DFT results

hydroxylated (0001) surface of α-quartz SiO2 with 9.7 geminal silanol groups nm⁻², etch step (*O)2Si(OH)2 + HF(g) + MeOH(g) → (*O)2SiF(OH) + CH3OH(g) + H2O(g) (HF replacing OH, with MeOH as the proton's relay), A = 1.44 nm² per surface cell
functional: HSE06-D3(BJ)//r2SCAN+rVV10
remark: not checked against measurements
co-adsorption energy of both molecules before reaction (negative if bound): -1.10 eV
reaction energy (from the separated reactants to the separated products): 0.02 eV
reaction energy (from the separated reactants to the separated products, at the best site found): -0.07 eV
reaction energy (from the separated reactants to the adsorbed products, before desorption): -0.99 eV
desorption energy of both gaseous products: 1.01 eV